DFT results

## tetragonal Ag3Pt (space group P4/mmm, tetragonal)
r2SCAN results
interband ε_2 at 3 eV: 7.9
interband ε_2 at 5 eV: 4.5

## Li6PaO6 (space group R-3m)
r2SCAN results
absolute value of eQV_zz/h at the oxygen nucleus: 1.68 MHz
highest-frequency O NQR line: 0.503 MHz

## MnCoAs (space group P-62m)
r2SCAN results
worst-axis ρ_0λ: 25.1 ×10⁻¹⁶ Ω m²
spin polarization of the current: 35 %

## Nb3Cr8Si8 (space group Pnma)
r2SCAN results
⟨q_Bader⟩(Nb): 0.94 e
⟨q_Bader⟩(Cr): 0.51 e
⟨q_Bader⟩(Si): -0.86 e